Crystal	Symmetry	System	Theory	Remark	Highest occupied level relative to the bulk VBM, over both cores (bulk band gap 1.42 eV) [eV]	LUMO energy above the bulk valence-band edge, both cores considered, with a bulk bandgap of 1.42 eV [eV]
boron phosphide (BP)	F-43m, #216	Frank partial bounding an intrinsic stacking fault, Burgers vector 1/3⟨111⟩, line along ⟨110⟩, fault plane (111), core structure: 5/7 ring, with every atom fourfold, dipole array with cores 13 Å apart	r2SCAN	the same calculation in HSE06 missed its lab check; the cell has little or no gap, so it may not be converged; bands overlap or are partly filled	0.58	0.56